Compound, Case, Method, Remark, Quadrupole coupling C_Q of ¹⁷O [MHz]
amorphous InGaZnO4 of low density (4.75 g/cm³), "O atom (bonded to 1 In, 1 Ga and 1 Zn; 3.39 Å from the defect) at interstitial H (charge -1; as a hydroxyl; nearest metals Ga at 2.4 Å, Zn at 2.7 Å, In at 2.7 Å, In at 2.9 Å and Ga at 2.9 Å)", HSE06 on r2SCAN geometries, "such values missed their lab check; a learned potential made the glass; it may ionize in a larger cell; metals trap two of the electrons, and in HSE06 such forms are almost never as stable as charge +1", 5.10